* Y2S2Se (Immm), (100) surface, 12.0 Å film: HSEsol ionization potential 5.31 eV
* indium bromide (InBr₃) (C2/m), freestanding sheet, 2-layer-thick film: r2SCAN ionization potential 7.65 eV